With optB88-vdW//rev-vdW-DF2, we obtain for cleavage of SiH$_2$I$_2$* into SiH$_2$I* + I* on a NiSi$_2$(111) slab terminated by Si and pre-covered by 1.7 PF$_3$ per nm² (surface cell area 1.15 nm²) (remark: the same calculation in rev-vdW-DF2 missed its lab check on clean surfaces' barriers; any barrier to entering the layer is left out; only an estimate, as no saddle converged) an energy of the activated complex relative to the reactant in the gas phase of -0.61 eV.

With ωB97M-V/SMD//B3LYP-D4, we obtain for the first intermediate in the aqueous cleavage of the Si-N bond of Si(NH2)(OH)2-N(SiH3)2 (a cluster model of silicon nitride) by HF with H3PO4 (3 further explicit waters, etchant at 1 mol/L, its parts already together, associative path; at this point: adduct) a Si–N(leaving group) Wiberg bond index of 0.69, a central Si atomic charge (IAO) of 1.84 e, an IAO atomic charge on the departing N atom of -1.34 e and a Si-F Wiberg bond order (new bond) of 0.44.

Calculations on an In atom (bonded to 5 O at 2.05 to 2.19 Å) in amorphous 1:4:1 indium-gallium-zinc oxide (non-defective cell, melt-quench realization 7) with LAK on r2SCAN geometries (remark: such values missed their lab check, which had only other elements; a learned potential made the glass) yield a QCC C_Q for In-115 of -137 MHz.

Calculations on the reaction N-H* + Ta(OEt)5 → N-Ta(OEt)4* + EtOH (first ligand exchange) on β-Si$_3$N$_4$(0001) surface with 6.0 NH$_2$/nm² and 6.0 NH/nm² (1.50 nm² supercell) with HSE06-D3(BJ)//r2SCAN+rVV10 (remark: not checked against measurements) yield a ΔE$_{ads}$ of the pre-reaction complex (negative when bound) of -1.49 eV, a reaction energy with reactants and products at infinite separation of -0.43 eV, a ΔE (separated reactants → adsorbed products, before desorption) of -0.85 eV and an energy of desorption of the volatile reaction product of 0.41 eV.

Calculations on V_O in a-In$_2$O$_3$ (180-atom cell, configuration 5) with HISS + transition-state theory with r2SCAN prefactors (remark: a learned potential made the glass; not checked against measurements) yield an activation energy E$_a$ for diffusion of the defect with charge +2 between 100 and 400 °C of 1.15 eV and a log10 of the diffusion pre-exponential factor D$_0$ in cm²/s, charge state +2, 100 to 400 °C of -1.5.

Calculations on an O atom (of a hydroxyl; neighbours Zn at 1.95 Å (which has 4 O), Zn at 2.07 Å (4 O), Zn at 2.17 Å (4 O); H at 1.011 Å; 1.01 Å from the defect) at interstitial H (charge +1; as a hydroxyl; nearest metals Zn at 2.3 Å, Zn at 2.4 Å, Zn at 2.8 Å, Zn at 2.8 Å and Zn at 2.8 Å) in In-Zn-O in the amorphous phase (In:Zn at. ratio 1:5) with r2SCAN ΔSCF (remark: a learned potential made the glass; without the cell's charged background, about 0.2 eV higher per unit of positive charge) yield an E$_B$(O 1s) − ⟨E$_B$(O 1s, defect-free film)⟩ of 1.35 eV.

Calculations on Cu substituting for Si at the coincidence interface of tetragonal WSi2(110) with Ta-terminated WC-type TaN(0001) (one solute atom per 0.71 nm², matched at 4:9 surface cells, rotated by 0.2°, TaN strained by 3.1% and 2.3%) with DFT (PBEsol) (remark: the same calculation in r2SCAN missed its lab check; an idealized interface, with no sites tried inside the TaN; the conductor would break within itself first) yield a Rice-Wang change in work of separation per solute atom, solute on the WSi$_2$ fracture surface (negative if embrittling) of 0.20 eV.

Calculations on an O atom (bonded to C, and to Cu of the surface; accepting an H bond from O) of intact adsorbed acetylacetone (enol) on adsorbate-free Cu (100) facet (adsorbate coverage of 0.99 per nm²) with r2SCAN ΔSCF on r2SCAN+rVV10 geometries (remark: its lab check passed, but had no case like this) yield an O 1s core-level binding energy (CLBE, Fermi-level reference, aligned to one measured peak) of 530.76 eV.

With r2SCAN molecular dynamics, we obtain for the recoil ejection of HfF4 from the surface of fluorinated monoclinic HfO$_2$ (001) bearing 7.6 bridge-bonded F/nm², then modified by 0.9/nm² substitutions of 2 F for an O (outward kick normal to the surface on all of HfF$_4$ including shared ligands, 3 Hf-O and 3 F-Hf bonds to the surface, Hf 1.70 Å below the highest atom, A = 1.06 nm², T = 0 K) (remark: not checked against measurements) an estimated residual outward kinetic energy of HfF$_4$ after escape, for a recoil energy of 13.39 eV of 2.80 eV and an estimated residual outward kinetic energy of HfF$_4$ after escape, for a recoil energy of 16.32 eV of 5.76 eV.

Calculations on the band of the wag of NH2 bonded to Mo and N (one mode per cell) at the reacting site after the step N2H4 → NHNH2* + H* (N2H4 dissociates at a bond to H) on bare (110)-oriented Mo (cell area 1.1 nm²) with r2SCAN+rVV10 (remark: not checked against measurements; the product may have lower forms) yield a per-cell infrared absorption intensity for light polarized normal to the surface of 22 km/mol.

Calculations on the N$_{\mathrm{O}}$–B$_{\mathrm{Mg}}$ center in MgO (charge -2, atom: N with 1 B at 1.34 Å and 5 Mg at 2.07 to 2.18 Å, part of the defect) with HSE06 ΔSCF on r2SCAN geometries (remark: such values missed their lab check) yield a N 1s core-level shift with respect to N_O in the -1 charge state of 1.74 eV.

Calculations on Ga vacancy near the interface of coherently strained Al$_{0.25}$Ga$_{0.75}$N on GaN(0001) (4.2 Å into the Al0.25Ga0.75N from interface 1, the Ga face, (0001), of GaN against Al0.25Ga0.75N) with TASK (remark: one site in one model; one charge is only metastable; the defect moves or rebonds away from this site; a broken-symmetry spin state; the same calculation in HSE06 missed its lab check) yield an E(+2/+1) − E$_V$, with E$_V$ of GaN of -0.31 eV.